Within PET-OMAD-S (machine-learned potential), Bi substituting for Zr (next to 3 C and 3 N) in Hf2Zr2CN3 [R3m] (1 in 8) is found to have a substitution energy of 7.15 eV.
Cl substituting for I in Th2SbO2I [P4mm] (1 in 4) was studied in AM05 (remark: doubtful: it includes the strain energy of another functional's geometry), where its substitution energy equals -0.95 eV.
Arsenic at the tellurium position (3-fold site) in GeBi2Te4 [R-3m] (1 in 16) was studied in rev-vdW-DF2, where its substitution energy equals 0.77 eV.
Within PBE, bismuth at the lead position (next to 2 Se and 4 Te) in ordered PbSn2Se1.5Te1.5 [P2/m] (1 in 4) is found to have a substitution energy of 0.86 eV.
Within rev-vdW-DF2, gallium at the iron position in CdI2-type iron(II) iodide (1 in 8) is found to have a substitution energy of -0.86 eV.
Fluorine at the oxygen position in HAlO2 [Pa-3] (1 in 16) was studied in r²SCAN+rVV10 (remark: doubtful: it includes the strain energy of another functional's geometry), where its substitution energy equals 3.37 eV.
Within PW91, magnesium at the gallium position in GaBP2 [P3m1] (1 in 9) (remark: doubtful: it includes the strain energy of another functional's geometry) is found to have a substitution energy of 0.27 eV.
Aluminum at the silicon position (site 3 of 6) in Si6CGe5 [Cm] (1 in 18) was studied in PBE (remark: doubtful: it includes the strain energy of another functional's geometry), where its substitution energy equals 0.26 eV.